DFT results

Within r²SCAN+D4, the point defect Se_Si^{×} in orthorhombic silicon diselenide (silicon-rich, 36 atoms/cell) (remark: doubtful: it includes the strain energy of another functional's geometry) is found to have an E_form of 3.86 eV.

The point defect V_N^{×} (next to 4 In) in GaIn3N3As [P3m1, #156] (32-atom supercell, elemental reference states) was studied in PET-OMat-S (machine-learned potential), where its E_form equals 0.18 eV.

The point defect Li_i^{×} in calcite-type magnesium carbonate (40-atom supercell, elemental reference states) was studied in PET-OMat-S (machine-learned potential), where its E_form equals 0.49 eV.

Within r²SCAN, the point defect N_i^{×} in InSc2N3 [P-3m1, #164] (in-plane biaxial strain of +3%, (0001) orientation (pseudocubic {111}), 24-atom simulation cell, elemental phases as reference) is found to have an E_form of 3.32 eV.

The point defect V_P^{×} in ordered Ga0.5Al0.5P [P-4m2, #115] (32-atom supercell, elemental reference states) was studied in PBE+D3 (remark: doubtful: it includes the strain energy of another functional's geometry), where its E_form equals 4.11 eV.

The point defect V_Sb^{×} (site 2 of 3) in BiSb3S2Te4 [Cm, #8] (30-atom supercell, elemental reference states) was studied in PET-OMat-S+D3(BJ) (machine-learned potential), where its E_form equals 1.86 eV.

The point defect Ge_Si^{×} (site 2 of 9) in ordered Ge0.1Si0.9 [Cm, #8] (silicon-rich, 30 atoms/cell) was studied in AM05 (remark: doubtful: it includes the strain energy of another functional's geometry), where its E_form equals -0.03 eV.

A neutral Sc vacancy (site 2 of 2) in GeSc4Te7 [P-3m1] (36-atom cell, from the pure elements) was studied in PBEsol (remark: doubtful: it includes the strain energy of another functional's geometry), where its E_form equals 4.33 eV.